DFT results

[DFT (r2SCAN)] LiZn2AlSe4 [#121]: net spin moment = 0.00 μB/atom
[DFT (r2SCAN)] V3SeCl7 (01-12) surface [#156] (remark: may be polar): surface energy γ = 0.19 J/m^2
[r2SCAN+U] Cu20GeO12(AsO4)7 [#1]: mass per unit volume = 5.33 g/cm3, formation energy with respect to competing phases = 20 meV per atom
[r2SCAN+rVV10] SnGeSe2 [Pmc21]: hydrogenic donor binding energy = 5.6 meV, donor Bohr radius = 46.2 Å, static dielectric constant for point-charge screening = 27.6